Simulation summary

| crystal | symmetry | system | method | remark | isotropic ¹⁷O hyperfine coupling a [MHz] | axial ¹⁷O hyperfine coupling b (A∥ = a + 2b) [MHz] | quadrupole coupling eQVzz/h of ¹⁷O [MHz] | net spin on the atom (in its Voronoi cell) [electrons] |
|---|---|---|---|---|---|---|---|---|
| quartz (SiO2) | P3221 | complex of a N-for-O substitution and a N-for-O substitution, charge -1, spin 1/2, about C1 symmetry, nucleus: O with 2 Si at 1.59 to 1.65 Å, 2.73 Å from the atom with the most spin | DD-PBE0 on HSE06 geometries | HSE06, which gave the structure, may spread the hole too far | 2.74 | -1.03 | -5.10 | 0.002 |